Simulation summary

PBEsol on HSE06 geometries predicts that the Zr_{Al}–Si_{Al} complex in aluminum nitride (AlN) (charge +1, spin 1/2, about C1 symmetry, nucleus: Al with 4 N at 1.88 to 1.90 Å, 3.28 Å from the atom with the most spin) (remark: the isotropic part lacks core polarization) has an isotropic hyperfine parameter a for ²⁷Al of 8.16 MHz and an axial part b of the aluminum-27 hyperfine interaction (A∥ = A_iso + 2b) of 1.09 MHz.

HSE06 predicts that the Hf_{Al}–Hf_{Al} complex in theta-alumina (charge +1, spin 1/2, on the Al site with 6 O at a mean 1.93 Å and the Al site with 6 O at a mean 1.93 Å, about Cs symmetry, nucleus: Al with 4 O at 1.74 to 1.78 Å, 3.25 Å from the atom with the most spin, mean of 2 alike) (remark: the isotropic part lacks core polarization) has an isotropic hyperfine parameter a for ²⁷Al of 9.29 MHz and an axial part b of the aluminum-27 hyperfine interaction (A∥ = A_iso + 2b) of 0.50 MHz.